DFT results

Nb6AgPd3 (Amm2); r2SCAN meta-GGA; E_f: -0.2 eV/atom
hexagonal PdZrGe (P63mc, hexagonal); OFR2; mean atomic volume: 17 Å3/atom
HfZrW2Se2Te6 (Pm); rev-vdW-DF2; E_f: -0.4 eV/atom
B1 AlN, -3% uniaxial strain along [110], other dimensions held; HSE12; electron effective mass m*: 0.35 m0
YNiIn (C2/m); LDA (VWN); electronic density of states near the Fermi level (within about 0.2 eV): 0.646 states/eV per atom
tetragonal Zn2Cu9Fe (P4/mmm, tetragonal); PET-OMat-S (machine-learned potential); polycrystalline shear modulus in the Voigt-Reuss-Hill approximation: 42.09 GPa; VRH Young's modulus: 114.1 GPa; second-order elastic constant C11: 162.0 GPa; second-order elastic constant C12: 111.5 GPa; second-order elastic constant C13: 120.3 GPa; second-order elastic constant C33: 154.1 GPa
monoclinic AuCuSr2O4 (C2/m, monoclinic); r2SCAN meta-GGA; mean atomic volume: 15 Å3/atom
Y2AuCu (Fm-3m); RPA@r2SCAN (remark: doubtful: it includes the strain energy of another functional's geometry); E_f: -0.6 eV/atom
cubic RhGe2 (Fm-3m, cubic); DFT (PBEsol); bulk elastic modulus: 141 GPa
Ta2Mo2S7Te (P3m1), -0.5% uniaxial strain along [1-100]; rev-vdW-DF2; electronic density of states near the Fermi level (within about 0.4 eV): 0.373 states/eV per atom; ΔE vs. the undeformed cell: 0.283 meV per atom; σ_uniaxial (tensile > 0): -0.875 GPa
tetragonal ZnCuPt2 (I4/mmm, tetragonal); RPA@r2SCAN (remark: doubtful: it includes the strain energy of another functional's geometry); E_f: -0.4 eV/atom
monoclinic Al7P2As3Sb2 (Cm, monoclinic); PET-OMat-S (machine-learned potential) (remark: without LO-TO splitting); highest Γ-point phonon frequency: 415 cm^-1
orthorhombic Sc2S2Te (Immm, orthorhombic), -1.5% biaxial strain in the (001) plane; DFT (PBEsol); calculated VBM–CBM gap: 0.4 eV
rhombohedral In2Ti3 (R-3m, rhombohedral); PET-OMat-S (machine-learned potential); mean atomic volume: 19 Å3/atom
orthorhombic Co4Ta3Ge4 (Immm, orthorhombic); r2SCAN meta-GGA; theoretical density: 11.83 g/cm3; nearest-neighbor distance averaged over all atoms: 2.409 Å; lattice parameter along the a axis: 3.750 Å; b lattice parameter: 6.462 Å; c lattice constant: 12.39 Å; mean first-shell distance ⟨R⟩ for the Ta site: 2.739 Å
monoclinic Ni4Rh3 (C2/m, monoclinic); PET-OMat-S (machine-learned potential); bulk elastic modulus: 198 GPa
tetragonal GeSb2Te4 (I-4m2, tetragonal); MACE-MPA-0 (machine-learned potential); mean atomic volume: 32 Å3/atom
monoclinic Pt3SnS3Se5 (Pm, monoclinic), +2% biaxial strain in the (001) plane; DFT-LDA; electronic density of states near the Fermi level (within about 0.4 eV): 0.169 states/eV per atom
orthorhombic ordered Ag2Cd0.5Hg0.5Br4 (Amm2, orthorhombic); revTPSS; mean atomic volume: 34 Å3/atom
rhombohedral Ni2Ir2Ru3 (R-3m, rhombohedral); r2SCAN meta-GGA; lattice parameter along the a axis: 2.662 Å; c lattice constant: 44.56 Å; theoretical density: 14.66 g/cm3; nearest-neighbor distance averaged over all atoms: 2.591 Å; smallest first-neighbour distance of nickel: 2.579 Å; distance from nickel to the furthest atom in its first coordination sphere: 2.662 Å
tetragonal AlZnIr2 (P42/mmc, tetragonal); DFT (PBEsol); calculated VBM–CBM gap: 0.0 eV
monoclinic PuCs2O2F4 (C2/m, monoclinic); HSE06 hybrid DFT; calculated VBM–CBM gap: 3.9 eV
rhombohedral Al3In2N3P2 (R3m, rhombohedral); SevenNet-0 (machine-learned potential) (remark: doubtful: it relaxed to a cell whose proportions differ from the given one's by over 8%); bulk elastic modulus: 81 GPa
monoclinic Rh8RuOs (P2/m, monoclinic), -3% biaxial strain in the (100) plane; revTPSS (remark: doubtful: the average over energy may be far from the value at the Fermi level itself, and can even change the other way); electronic density of states near the Fermi level (within about 0.2 eV): 1.107 states/eV per atom
rhombohedral CsBrF6 (R-3m, rhombohedral), on the lattice of CsClF6; DFT (PBEsol); strong-absorption edge at α = 10 × 10⁴ cm⁻¹: 3.858 eV; reflectance (589 nm): 9.560 %; refractive index at a wavelength of 589 nm: 1.895; 589 nm extinction coefficient: 0.000; refractive index at a wavelength of 193 nm: 2.079; 193 nm extinction coefficient: 0.020
Ca2NiN2 (C2/m), +1% uniaxial strain along [010]; r2SCAN meta-GGA; calculated VBM–CBM gap: 0.0 eV
trigonal Pt4VSe8Te2 (P3m1, trigonal); rVV10; electronic density of states near the Fermi level (within about 0.4 eV): 0.420 states/eV per atom; spin polarisation of the electronic states near the Fermi level: 36.26 %; polycrystalline shear modulus in the Voigt-Reuss-Hill approximation: 24.82 GPa; VRH Young's modulus: 63.94 GPa; second-order elastic constant C11: 130.3 GPa; second-order elastic constant C12: 51.88 GPa
orthorhombic Ni3Co2Rh2Ir (Fmmm, orthorhombic); PBEsol+DMFT; calculated VBM–CBM gap: 0.0 eV
tetragonal TcNa2FCl5 (I4mm, tetragonal); SevenNet-0 (machine-learned potential) (remark: doubtful: it relaxed to a cell whose proportions differ from the given one's by over 8%); mean atomic volume: 25 Å3/atom
CaAu2GeS2Se2 (P21212); HSE06 hybrid DFT; theoretical density: 5.854 g/cm3; nearest-neighbor distance averaged over all atoms: 2.373 Å; lattice parameter along the a axis: 7.122 Å; b lattice parameter: 8.935 Å; c lattice constant: 6.497 Å; mean Ca-site bond distance (CN = 6): 3.059 Å
rhombohedral FeCdC2O6 (R-3, rhombohedral), spins alternating (10-11) planes; r2SCAN meta-GGA (remark: doubtful: the cells may be in different spin or electronic states, so their differences needn't come from the stated change); ΔE relative to the FM-initialized calculation: -282.5 meV per Fe atom
rhombohedral Sc3BiO6 (R-3, rhombohedral); r2SCAN meta-GGA; strong-absorption edge at α = 10 × 10⁴ cm⁻¹: 4.235 eV; reflectance (589 nm): 15.35 %; refractive index at a wavelength of 589 nm: 2.288; 589 nm extinction coefficient: 0.000; refractive index at a wavelength of 193 nm: 2.236; 193 nm extinction coefficient: 1.633